## ordered In0.5Al0.5P [#115], Ir atom occupying an Al lattice site
r²SCAN with HSE06 band edges results
remark: spin-orbit coupling matters here, and is left out; less sure for a partly filled d or f shell; a charge may not be stable
transition level ε(2−/−) measured from the VBM: 2.06 eV
transition level ε(2−/−) measured down from the CBM: 0.21 eV

## wurtzite CdSe, Pd atom occupying a Cd lattice site
DD-RSH-CAM results
remark: spin-orbit coupling matters here, and is left out; less sure for a partly filled d or f shell
transition level ε(0/+) measured from the VBM: 0.37 eV
transition level ε(0/+) measured down from the CBM: 1.74 eV
transition level ε(−/0) measured from the VBM: 1.39 eV
transition level ε(−/0) measured down from the CBM: 0.71 eV

## ordered Ga0.5Al0.5Sb [#115], Mo in an interstitial position, alloy with ordered site occupancies
G₀W₀@r²SCAN + r²SCAN+rVV10 relaxation energies results
remark: a lower state may be missing; spin-orbit coupling matters here, and is left out; less sure for a partly filled d or f shell; not converged with the cell's size; not checked against measurements
transition level ε(0/+) measured from the VBM: 0.52 eV

## Ga3AlP4 [P-43m], Nb on Al's site, an ordered alloy
G₀W₀@r²SCAN + r²SCAN relaxation energies results
remark: less sure for a partly filled d or f shell; a charge may not be stable; not converged with the cell's size; not checked against measurements
transition level ε(+/2+) measured from the VBM: 0.41 eV

## CaF2 [Fm-3m], interstitial Cr
DD-RSH-CAM results
remark: a lower state may be missing; less sure for a partly filled d or f shell; the carriers may be the host's own; a charge may not be stable; the host's gap may be too wide; this method missed its lab check
transition level ε(3+/4+) measured from the VBM: 1.28 eV
transition level ε(3+/4+) measured down from the CBM: 12.06 eV

## PbZrO3 [Pbam], K on Pb's site, on the 4h site with 8 O neighbours at a mean 2.73 Å
DD-RSH-CAM results
remark: this method missed its lab check
transition level ε(−/+) measured from the VBM: 0.60 eV
transition level ε(−/+) measured down from the CBM: 3.83 eV

## BN [F-43m], Cu on B's site, net spin 1 μB at charge -1 and 0 μB at charge -2
DFT-r2SCAN results
remark: this method missed its lab check
transition level ε(2−/−) measured from the VBM: 3.14 eV
transition level ε(2−/−) measured down from the CBM: 1.85 eV

## cristobalite-like GeSe2 [#122], Cu atom occupying a Ge lattice site
r²SCAN+rVV10 with HSE06 band edges results
remark: less sure for a partly filled d or f shell; this method missed its lab check
transition level ε(−/0) measured from the VBM: 0.78 eV
transition level ε(−/0) measured down from the CBM: 1.59 eV
transition level ε(2−/−) measured from the VBM: 1.29 eV
transition level ε(2−/−) measured down from the CBM: 1.09 eV

## sphalerite (ZnS), Bi atom occupying a Zn lattice site
G₀W₀@r²SCAN + r²SCAN relaxation energies results
remark: spin-orbit coupling matters here, and is left out; the host's gap may be too narrow; not converged with the cell's size; not checked against measurements
transition level ε(0/+) measured from the VBM: 2.71 eV
transition level ε(−/0) measured from the VBM: 3.40 eV

## HfO2 [#29], pair made of an Y atom occupying a Hf lattice site and an Al atom occupying a Hf lattice site, lowest-energy structure taken separately for each charge
DFT-HSE06 results
remark: its two charges lie on unlike sites or axes; not checked against measurements
transition level ε(2−/0) measured from the VBM: 1.48 eV
pressure coefficient of ε(0/-2) − E_V: -6 meV/GPa
pressure dependence of the (0/-2) level depth below E_C, d(E_C − E_T)/dP: 15 meV/GPa

## ordered Mg0.75Cd0.25Te [#215], C atom occupying a Mg lattice site, alloy with ordered site occupancies
r²SCAN+rVV10 with HSE06 band edges results
remark: spin-orbit coupling matters here, and is left out; the host's gap may be too narrow
transition level ε(+/2+) measured from the VBM: 0.52 eV
transition level ε(+/2+) measured down from the CBM: 2.23 eV
transition level ε(0/+) measured from the VBM: 0.99 eV
transition level ε(0/+) measured down from the CBM: 1.76 eV

## monoclinic Ga2O3, pair made of H in an interstitial position and a Zn atom occupying a Ga lattice site, lowest-energy structure taken separately for each charge
DFT-r2SCAN results
remark: not checked against measurements
transition level ε(0/+) measured from the VBM: 0.04 eV
pressure coefficient of ε(+1/0) − E_V: -5 meV/GPa
pressure dependence of the (+1/0) level depth below E_C, d(E_C − E_T)/dP: 50 meV/GPa